Computed values

- ordered GaP$_{0.125}$As$_{0.875}$ (No. 121), Ga-site Be (BeGa) (next to 3 As and 1 P), 1 out of 16: HSE06 hybrid DFT substitutional energy 1.08 eV
- HfTi4NbN6 (P3m1), Bi substituting for Ti (site 1 of 4), 1 in 16: DFT (PBEsol) substitutional energy 8.95 eV
- Ti5CuSb3 (P63/mcm), As substituting for Sb, 1 in 12: r²SCAN+SOC (remark: doubtful: it includes the strain energy of another functional's geometry) substitutional energy -0.67 eV
- hexagonal-diamond germanium, substitutional Pb dopant (PbGe), 1 out of 48: OFR2 (remark: doubtful: it includes the strain energy of another functional's geometry) substitutional energy 0.88 eV